compound	symmetry	case	functional	remark	binding energy to the dislocation (positive if they attract, charge -1) [eV]
Si	Fd-3m	Al on Si's site at the perfect 60° dislocation, Burgers vector 1/2⟨110⟩, line along ⟨110⟩, glide plane (111), core structure: glide set, with a 5/7 ring and its core atoms paired along the line, one defect per 15.4 Å of line	HSE06 on r²SCAN geometries	the same calculation in r2SCAN missed its lab check	0.82